DFT results

According to r2SCAN ΔSCF on r2SCAN+rVV10 geometries, a surface Hf atom (bonded to 6 O, and to Cl of the adsorbate; 1.3 Å below the adsorbate-free surface's top heavy atom) beside reacted HCl (split into Cl (on Hf) and H (on O)) on clean m-HfO<sub>2</sub>(-111) (surface coverage 0.76 nm⁻²) (remark: its lab check passed, but had no case like this; its calibration, in a metal, may not carry over; other products may be lower; less sure for a transition metal in a compound) has a core-level Hf 4f7/2 binding energy (from the vacuum level of the adsorbate-free surface, calibrated to one measured line) of 21.68 eV.